* aqueous cleavage of the Si-Si bond of SiF3-SiH2PH2 (a cluster model of phosphorus-doped silicon) by HF, 3 additional explicit H₂O, etchant at 1 mol L⁻¹, associative reaction path: ωB97M-V/SMD//B3LYP-D4 (remark: this method missed its lab check) ΔG of the reactant complex vs. separated reactants (25 °C) 29.0 kJ mol⁻¹, Gibbs energy of the first transition state relative to the separated reactants (Si-F forms, Si-O forms and H transfer, 25 °C) 48.2 kJ/mol, Gibbs free energy change for forming the intermediate adduct from the separated reactants at 25 °C 34.6 kJ mol⁻¹, free-energy change at 25 °C on going from the separated reactants to the second transition state (in which Si–Si breaks and H is transferred) 104.8 kJ mol⁻¹, product-complex free energy at 25 °C, referenced to the free reactants -97.5 kJ mol⁻¹
* reaction of the OH⁻ anion with Zn(OH)(H2O)2–SH (model compound for ZnS) that cleaves the Zn–S linkage in water, with 3 extra water molecules treated explicitly, 1 mol L⁻¹ etchant, via hydrolysis: PBE0-D3(BJ)/SMD//B3LYP-D4 (remark: this method missed its lab check; includes the metal's uptake of water; the metal may hold too few waters) ΔG of the reactant complex vs. separated reactants (25 °C) -32.7 kJ mol⁻¹, ΔG(separated reactants → TS, 25 °C) for concerted Zn–O formation and Zn–S cleavage 27.9 kJ mol⁻¹, product-complex free energy at 25 °C, referenced to the free reactants 12.2 kJ mol⁻¹
* wet-etch step in which H3PO4 in water breaks the Sn-O bond of the SnO2 cluster model Sn(OH)3-OSn(OH)3, 1 further explicit water, 1 mol/L etchant, metal-first pathway (the new group binds the metal first): ωB97M-V/SMD//B3LYP-D4 (remark: this method missed its lab check; includes the metal's uptake of water; the metal may hold too few waters; forms with a further bridge, which can be much lower, were left out) ΔG of the reactant complex vs. separated reactants (25 °C) -23.5 kJ mol⁻¹, ΔG of the first intermediate (bond unbroken, new non-aqua ligand on the metal) vs. separated reactants at 25 °C -76.0 kJ mol⁻¹, free energy of the hydrogen-transfer transition state TS2 with respect to the isolated reactants at 25 °C -55.2 kJ mol⁻¹, Gibbs free energy of the second intermediate (bond intact, new non-water ligand on the metal) relative to the separated reactants at 25 °C -68.6 kJ mol⁻¹, product-complex free energy at 25 °C, referenced to the free reactants -28.7 kJ mol⁻¹
* aqueous ScF2(H2O)-NHSc(OH)2(H2O) + HF + H3O⁺ reaction (Sc–N cleavage, ScN cluster model), microsolvated by 3 additional H2O, c(preassociated etchant) = 1 mol/L, entering ligand first adds to the metal center: r2SCAN-D4/SMD//B3LYP-D4 (remark: this method missed its lab check; includes the metal's uptake of water; the metal may hold too few waters; forms with a further bridge, which can be much lower, were left out) ΔG of the reactant complex vs. separated reactants (25 °C) -153.4 kJ mol⁻¹, ΔG‡(TS1) vs. separated reactants (Sc–F formation, 25 °C) -126.7 kJ mol⁻¹, G_rel of the intermediate after coordination of a new non-water ligand to the metal and before bond cleavage (25 °C, reference: separated reactants) -176.5 kJ mol⁻¹, Gibbs free energy ΔG at 25 °C of the second transition state, in which the Sc–N bond breaks and H is transferred, referenced to infinitely separated reactants -125.9 kJ mol⁻¹, product-complex free energy at 25 °C, referenced to the free reactants -251.8 kJ mol⁻¹
* HF attack in aqueous solution that breaks the Si–Si bond of the silicon model compound Si(OH)3-Si(OH)3, 3 additional explicit H₂O, etchant at 1 mol L⁻¹, associative reaction path: LC-ωPBE-D3(BJ)/SMD//B3LYP-D4 (remark: this method missed its lab check) ΔG of the reactant complex vs. separated reactants (25 °C) 21.7 kJ mol⁻¹, ΔG‡(TS1) vs. separated reactants (Si–F formation, 25 °C) 54.8 kJ mol⁻¹, ΔG of the first intermediate (adduct) vs. separated reactants at 25 °C 41.8 kJ mol⁻¹, ΔG(TS2, Si–Si cleavage) vs. separated reactants at 25 °C 101.2 kJ mol⁻¹, Gibbs energy of the 2nd intermediate with respect to the infinitely separated reactants at 25 °C (bond ruptured, new group attached to the centre) 75.2 kJ mol⁻¹, G_rel of the 3rd TS (2 H transfers, T = 25 °C, separated reactants as reference) 77.2 kJ mol⁻¹
* Si-Si bond of SiH2-Si on an edge of an H-terminated ten-atom silicon cluster (a (100) surface model), oxidized by H2O2 in the presence of HF in water, one-step oxidation mechanism, with 3 additional explicit waters, etchant as a preformed complex at 1 M: r2SCAN-D4/SMD//B3LYP-D4 (remark: this method missed its lab check) ΔG of the reactant complex vs. separated reactants (25 °C) 29.6 kJ mol⁻¹, Gibbs free energy of activation from the separated reactants, 2 × Si–O formed, Si–Si and O–O broken, 4 H transferred, T = 25 °C 82.9 kJ mol⁻¹, product-complex free energy at 25 °C, referenced to the free reactants -432.8 kJ mol⁻¹
* wet-etch step in which HBr in water breaks the Ga-O bond of the Ga2O3 cluster model Ga(OH)2(H2O)-OGa(OH)2(H2O), microsolvated by 3 additional H2O, c(preassociated etchant) = 1 mol/L, entering ligand first adds to the metal center: LC-ωPBE-D3(BJ)/SMD//B3LYP-D4 (remark: this method missed its lab check; includes the metal's uptake of water; the metal may hold too few waters; forms with a further bridge, which can be much lower, were left out) ΔG of the reactant complex vs. separated reactants (25 °C) -30.0 kJ mol⁻¹, activation free energy ΔG‡ from the isolated reactants to TS1 at 25 °C (H transfer with formation of the Ga-Br bond) -15.2 kJ mol⁻¹
* aqueous reaction of water with the SiO2 model cluster Si(OSiH3)F2-OSiH3 that breaks the Si–O bond, model with 2 extra explicit waters, reacting associatively in pure water: ωB97M-V/C-PCM//B3LYP-D4 (remark: this method missed its lab check) ΔG of the reactant complex vs. separated reactants (25 °C) 27.2 kJ mol⁻¹, ΔG‡(TS1) vs. separated reactants (Si–O formation, 25 °C) 40.6 kJ mol⁻¹, ΔG of the first intermediate (adduct) vs. separated reactants at 25 °C 27.1 kJ mol⁻¹, free energy of the hydrogen-transfer transition state TS2 with respect to the isolated reactants at 25 °C 63.9 kJ mol⁻¹, Gibbs free energy of the second intermediate (adduct) relative to the separated reactants at 25 °C 51.8 kJ mol⁻¹, free energy of adduct intermediate IM3 with respect to the isolated reactants at 25 °C 47.3 kJ mol⁻¹